Simulation summary

- initially clean Mo(100) surface with S at a coverage of 10.1 × 10¹⁴ cm⁻², recoil ejection of S from the surface, outermost surface S, 4-fold coordinated to Mo, one run after a 5.7 eV kick straight out along the normal, lateral cell area 0.79 nm², 0 K: r2SCAN molecular dynamics kinetic energy of the S along the normal (at 9.22 fs) 4.71 eV, kinetic energy of the S along the normal (at 20.33 fs) 2.93 eV, kinetic energy of the S along the normal (at 35.26 fs) 1.38 eV, kinetic energy of the S along the normal (at 52.57 fs) 0.84 eV, kinetic energy of the S along the normal (at 77.73 fs) 0.51 eV, kinetic energy of the S along the normal (at 111.7 fs) 0.35 eV